Calculated properties

## SnSi5Ge6 (P3m1), +3% biaxial strain in the (0001) plane
SevenNet-l3i5 (machine-learned potential) results
cell volume per atom: 24.1 Å^3/atom